First-principles data

According to r2SCAN+U, Rb2Li4O3 (rubidium lithium oxide) (C2/m) has a net spin moment of 0.0 Bohr magnetons per atom.
At the PBE level, SrPS3 (P21/c) shows a net spin moment of 0.0 Bohr magnetons per atom.
According to r2SCAN+rVV10, Ca2Cl3 (calcium chloride) (P63mc) has a net spin moment of 0.0 Bohr magnetons per atom.
At the r²SCAN level, Tl3Cr4F13 (thallium chromium fluoride) (I4/mmm) shows a net spin moment of 0.0 Bohr magnetons per atom.
According to r²SCAN, intermetallic NiAuSnBi (P21/m) has a net spin moment of 0.0 Bohr magnetons per atom.
At the r²SCAN level, Be2I2Se (I-4m2) shows a net spin moment of 0.0 Bohr magnetons per atom.
At the PBE level, NdBi2O4Br (P4/mmm) (remark: 4f moments left out) shows a net spin moment of 0.0 Bohr magnetons per atom.
According to PBEsol, HgFe2Se2 (I4/mmm) has a net spin moment of 0.0 Bohr magnetons per atom.
At the r2SCAN+rVV10 level, RaCa2Bi2 (Cmc21) shows a net spin moment of 0.0 Bohr magnetons per atom.
According to PBE, CrPt5As (chromium platinum arsenide) (P4/mmm) has a net spin moment of 0.5 Bohr magnetons per atom.
According to r²SCAN, Tl4NdTe5 (thallium neodymium telluride) (R-3m) (remark: 4f moments left out) has a net spin moment of 0.0 Bohr magnetons per atom.
At the r²SCAN level, Al2IrO6 (aluminum iridium oxide) (P42/mnm) shows a net spin moment of 0.0 Bohr magnetons per atom.
According to r²SCAN, LiPtAl2 (Fm-3m) has a net spin moment of 0.0 Bohr magnetons per atom.
According to r²SCAN, Na2W5O16 (sodium tungsten oxide) (Fmm2) has a net spin moment of 0.0 Bohr magnetons per atom.
According to r2SCAN+U, ZnFe2O4 (zinc iron oxide) (R-3m) has a net spin moment of 0.0 Bohr magnetons per atom.
According to vdW-DF-cx, I7Sc3Te (P3m1) has a net spin moment of 0.0 Bohr magnetons per atom.